formula & space group & theory & remark & result & measured \\
\hline
KH3Se2O6 & Pbcn & HSE & - & calculated smallest direct band-gap energy E$_g$,dir 6.47 eV & optical gap 4.9 eV (single crystal, 298 K, approximate value, optical absorption edge) \\
pyrochlore lanthanum hafnate & Fd-3m, No. 227 & revPBE+D3 & without LO-TO splitting & ω$_{max}$(Γ) 744 cm^-1 & highest zone-centre phonon 755 cm⁻¹ (pyrochlore, powder, highest Raman-active mode, F2g, Raman spectroscopy) \\